Calculated properties

Crystal	Case	Theory	Remark	Quadrupole interaction constant C_Q of the ⁷¹Ga nucleus [MHz]
Ga2O3 (amorphous)	Ga atom (bonded to 4 O; 3.68 Å from the defect) at interstitial H (charge -1; as H on metal; nearest metals Ga at 1.6 Å, Ga at 2.0 Å, Ga at 3.1 Å, Ga at 3.6 Å and Ga at 3.6 Å)	HSE06 on r2SCAN geometries	such values missed their lab check; a learned potential made the glass; usually not the lowest form at this charge	-18.1
amorphous ternary oxide containing gallium and zinc in a mole ratio of 5 to 1	Ga atom (bonded to 5 O; 3.39 Å from the defect) at an O vacancy with two H 2.7 and 4.2 Å away (charge +2; as one H on metal and a hydroxyl; the missing O was bonded to 3 Ga; the metals nearest to the vacant site are Ga at 2.0 Å, Ga at 2.1 Å, Ga at 2.4 Å, Ga at 2.8 Å and Ga at 3.4 Å)	LAK on r2SCAN geometries	such values missed their lab check; a learned potential made the glass	-13.9